## KAlGe (P-6m2)
DFT (LDA) results
remark: doubtful: the gap is so narrow that the bands may be inverted
directional harmonic mean hole mass ⟨1/m$_h$*⟩⁻¹: 0.418 m0

## scandium(III) selenide (Sc$_2$Se$_3$) (Pnma)
r2SCAN+rVV10 results
directional harmonic mean hole mass ⟨1/m$_h$*⟩⁻¹: 0.546 m0

## CdP$_2$Rb$_4$ (R$\bar{3}$m)
DFT (r2SCAN) results
directional harmonic mean hole mass ⟨1/m$_h$*⟩⁻¹: 2.174 m0

## ScInO3 (Pnma)
DFT (r2SCAN) results
directional harmonic mean hole mass ⟨1/m$_h$*⟩⁻¹: 1.655 m0
maximum phonon frequency at Γ (simulation cell): 663.1 cm^-1